DFT results

## low-density non-crystalline InGaZnO4 (mass density 5.53 g/cm³), O atom (bonded to 3 Ga; 2.67 Å from the defect) at an O vacancy holding two H (charge 0; as two H on metals; the missing O was bonded to 1 In and 2 Ga; nearest metals Ga at 1.6 Å, In at 2.2 Å, Ga at 2.5 Å, Zn at 2.9 Å and Ga at 3.6 Å)
HSE06 on r2SCAN geometries results
remark: such values missed their lab check; a learned potential made the glass
quadrupole coupling C_Q of ¹⁷O: 5.39 MHz